First-principles data

When CaCdZn2Br8 (P-1) is calculated with PBE+D3(BJ), the ΔH$_{mix}$ relative to CdZnBr$_{4}$ (C2/m) and CaZnBr$_{4}$ (C2/m) is 1.422 meV/atom.